Task: estimate the transition-state theory on r2SCAN+rVV10 with RPBE's prefactor result for a single Co adatom at an A step (with a square microfacet) of Ni(111) (remark: this method missed its lab check on barriers).
Answer: single-path hop rate of a step-attached adatom along the step foot at 25 °C 230000 s⁻¹, single-path hop rate of a step-attached adatom along the step foot at 100 °C 6.8e+06 s⁻¹, single-path hop rate of a step-attached adatom along the step foot at 250 °C 3.3e+08 s⁻¹ and single-path hop rate of a step-attached adatom along the step foot at 400 °C 2.8e+09 s⁻¹

Q: What does scalar-relativistic CCSD(T) give for the isolated neutral Br–Ag diatomic system (lowest-energy state found, zero impact parameter, as a function of c.m. collision energy) (remark: not checked against measurements)?
A: The apsis of the collision at 1 eV is 1.841 Å, the apsis of the collision at 3 eV is 1.760 Å, the apsis of the collision at 10 eV is 1.597 Å, the apsis of the collision at 30 eV is 1.385 Å, the apsis of the collision at 100 eV is 1.126 Å and the apsis of the collision at 300 eV is 0.900 Å.

Task: estimate the r2SCAN+rVV10 result for Hf0.5Zr0.5O2:Sc (Pca2₁, 6.25% cation-site substitution, 1.56% of O sites vacant for charge balance) (epitaxially strained to the (111) plane of the polar phase at -3% biaxial strain, in its own lowest-energy orientation, single Hf15Zr15Sc2O63 SQS).
Answer: volume per cation site 32.39 Å3 and average in-plane stress (positive = tensile, negative = compressive) -12.9 GPa

Task: estimate the RPBE ΔSCF on r2SCAN+rVV10 geometries result for a Si atom (in Cl2Si; bonded to 2 Cl, and to 3 Ru of the surface) of reacted SiH2Cl2 (split into Cl2Si (on Ru) and 2 × H (on Ru)) on bare Ru(0001) slab (surface concentration Γ = 0.99 nm⁻²) (remark: not checked against measurements; other products may be lower).
Answer: ΔBE(Si 2p3/2) vs. Si bonded to 2 H and 2 Cl in SiH2Cl2(g) after adding Φ of the adsorbate-free surface -3.62 eV

Task: estimate the r2SCAN+rVV10 result for Ti(OMe)4 adsorbed on α-quartz SiO2(0001) with 9.7 geminal silanols per nm² (associative (non-dissociative) adsorption at 0.70 nm⁻²).
Answer: E_def(surface) 0.33 eV, deformation energy of the adsorbate 0.34 eV, adsorbate-surface interaction energy E_int at the adsorbed geometry -1.72 eV and nonlocal dispersion component of E_ads -0.48 eV

Q: What does scalar-relativistic CCSD(T) give for the isolated neutral Ge–Ta diatomic system (collision treated classically, repulsive wall only, lowest state found, as a function of relative translational energy) (remark: not checked against measurements)?
A: The transport cross section at 100 eV is 4.57 Å².

Q: What does rev-vdW-DF2 give for C in place of one Mo atom 4.0 Å below the stepped Mo(321) surface (C relaxes off the site) (remark: this method missed its lab check on pure metals)?
A: The substitution energy of C for Mo (C referenced to gas-phase CH4 minus 2 H2, Mo to solid Mo) is 3.65 eV.

Task: estimate the PBEsol result for an adsorbed platinum cluster of 6 atoms on clean GaN(10-10) (most stable cluster geometry obtained, surface reaction not included) (remark: the same calculation in r2SCAN+rVV10 missed its lab check; a larger cell may hold a lower, longer shape).
Answer: E_b/n relative to isolated adatoms (positive = attractive) 1.04 eV, energy to remove one atom from the cluster as an isolated adatom 1.70 eV, ΔE per atom relative to bulk metal 1.15 eV, E_4 + E_2 − E_N (adsorbed clusters, N the total number of atoms) 2.37 eV and E_3 + E_3 − E_N (adsorbed clusters, N the total number of atoms) 2.70 eV

Q: What does PBEsol on rescaled r2SCAN geometries give for a freestanding 0.39-nm-thick (100)-oriented thin film of cubic iridium (Ir) (Fm-3m) (2 monolayers, 300 K, transport along [011]) (remark: not checked against measurements; the relaxation wasn't fully converged; functionals differ widely on its moments)?
A: The conductance per unit width in the ballistic limit (Fermi energy shifted by -0.2 eV) is 11.9 G₀/nm, the conductance per unit width in the ballistic limit (Fermi energy shifted by -0.1 eV) is 11.8 G₀/nm, the conductance per unit width in the ballistic limit (Fermi energy shifted by +0.1 eV) is 11.7 G₀/nm and the conductance per unit width in the ballistic limit (Fermi energy shifted by +0.2 eV) is 9.74 G₀/nm.

Task: estimate the r2SCAN+rVV10//rev-vdW-DF2 result for the reaction AlHCl2* → AlCl2* + H* on Cu(111) (remark: this method puts whole depositions too far uphill).
Answer: Δ_rE for separately adsorbed species -0.14 eV

Q: What does LAK on r2SCAN geometries give for a Zn atom (bonded to 4 O; 2.54 Å from the defect) at interstitial H (charge -1; as a hydroxyl; nearest metals Zn at 2.4 Å, Zn at 2.5 Å, Zn at 2.6 Å, In at 3.1 Å and Ga at 3.3 Å) in low-density a-InGaZnO4 model with ρ = 5.24 g·cm⁻³ (remark: such values missed their lab check; a learned potential made the glass; metals trap two of the electrons, and in HSE06 such forms are almost never as stable as charge +1; includes a lasting rearrangement of the glass)?
A: The electric quadrupole interaction constant C_Q(⁶⁷Zn) is 30.6 MHz.

Task: estimate the ωB97X-D3(BJ) result for gaseous TiF2⁻ (doublet, anion of: titanium difluoride).
Answer: energy of zero-point vibrations 0.073 eV

Q: What does PBE0-D3(BJ)//ωB97X-D3(BJ) give for the gas-phase ion-pair formation e⁻ + InCl2(NMe3) → InCl(NMe3)⁺ + Cl⁻ + e⁻ (remark: not checked against measurements)?
A: The thermochemical threshold at 0 K is 6.59 eV.

Q: What does PBEsol + Boltzmann transport with electron-phonon scattering give for CsCl-type IrGa (Pm-3m) (remark: the same calculation in r2SCAN missed its lab check)?
A: The phonon-limited electrical resistivity at 295 K is 9.98 μΩ·cm and the EMFP at 295 K (ρλ product / phonon-limited resistivity) is 17.5 nm.

Task: estimate the r2SCAN+rVV10 result for O on Se's site beside O on Se's site in the same plane in free-standing monolayer 2H-WSe2 (remark: not checked against measurements).
Answer: E_form (neutral, O2(g) and Se(s) reservoirs) -3.46 eV

Q: What does DD-PBE0 give for single hydrogen atom at an oxygen vacancy site in amorphous In-Ga-Zn oxide, cation ratio In:Ga:Zn = 2:1:1 (averaged over sites, E_F = CBM, ½O2 and ½H2 references) (remark: a learned potential made the glass; not checked against measurements; some of its traps are shallow in r2SCAN, and may ionise in a larger cell)?
A: The formation energy in charge state -1 is 4.48 eV.

Q: What does dielectric-dependent range-separated hybrid r2SCAN give for S_O point defect in suspended monolayer SnO (remark: a further charge may be stable)?
A: The ground-state charge for electron chemical potential at midgap is 0.00 e, the highest thermodynamically stable charge state is 1 e and the lowest stable charge state is -1 e.

Task: estimate the HSE06 ΔSCF on r2SCAN+rVV10 geometries result for a surface Ga atom (bonded to 4 O; 1.5 Å below the surface's top heavy atom; one of 4 alike) of pristine (010) facet of β-phase Ga2O3 (remark: its lab check passed, but had no case like this; the surface is metastable, as it has a lower form).
Answer: Ga 2p3/2 CLS relative to the substrate component -0.22 eV

Task: estimate the PBEsol + defect scattering theory result for Rh_Si in cubic rhodium monosilicide (RhSi) (P2_13) (remark: not checked against measurements; only the initial slope, as a whole at.% may add far less).
Answer: dilute-limit defect resistivity per at.% 727 μΩ cm per at.%

Task: estimate the r2SCAN+rVV10 result for the reaction SiH2Cl2(g) → SiHCl2* + H* (dissociative adsorption) at the two atoms of one dimer (bare Si and bare Si) on adsorbate-free Si(001)-(2×1) strained biaxially by −3.0% in the surface plane (in-plane supercell area 2.22 nm²).
Answer: bond distance of the new Si-Si bond in the product state 2.32 Å and d_H-Si (new bond, final state) 1.49 Å

Q: What does r2SCAN+rVV10 give for w-GaN:Y with Y at 41.7% of cation sites (zero stress, one Ga28Y20N48 SQS supercell, coherent switching path through the planar layered-hexagonal structure)?
A: The transition-state cell volume normalised by the number of cation sites is 27.19 Å3, the axial ratio c/a at the transition state is 1.326 and the calculated band gap E_g (at the transition state) is 1.59 eV.

Q: What does rev-vdW-DF2 give for solid Fe(C5H5)2 (molecular crystal, space group P21/c, 2 formula units per primitive cell) (remark: this method missed its lab check on differences between like compounds; melting and decomposition are ignored; this method overstates metal-organics' vapor pressures, on average over tenfold; this functional's sublimation energies depend on the pseudopotentials)?
A: The log10(p_vap/Pa) at 0 °C is 0.0, the log10(p_vap/Pa) at 25 °C is 1.2, the log10(p_vap/Pa) at 50 °C is 2.1, the log10(p_vap/Pa) at 100 °C is 3.7 and the T_sub(P_vap = 1 Torr) is 323 K.

Task: estimate the a mean-field microkinetic model on rev-vdW-DF2 (worse than guessing on published processes) result for thermal ALD of RuSi on Ru/Si-terminated CsCl-type RuSi(110) from Ru(Me-amd)2(CO)2, then SiH4 (doses: 10 Pa for 2 s then 100 Pa for 10 s, with 5 s purges, Me-amd: N,N'-dimethylacetamidinate) (remark: this model missed its lab check; growth from the precursor alone may be false; the model has no sink for the precursor's carbon, so any that stays limits growth; no growth of RuSi, with solid Si3N4 favoured; that may be false, as this functional puts deposition too far uphill; not yet steady).
Answer: net Ru atom uptake per ALD cycle at 100 °C 0.00 atoms/nm², net Si atom uptake per ALD cycle at 100 °C 0.00 atoms/nm², net Ru atom uptake per ALD cycle at 300 °C 0.012 atoms/nm² and net Si atom uptake per ALD cycle at 300 °C 0.018 atoms/nm²

Task: estimate the r2SCAN+rVV10 result for hydroxylated wurtzite ZnO(0001), with 5.6 bridging OH per nm² (1.08 nm² slab cell) (remark: the polar slab has an unscreened field).
Answer: E_VBM − E_vac for the upper half of the slab -4.23 eV and CBM of the slab's upper half vs. vacuum -2.66 eV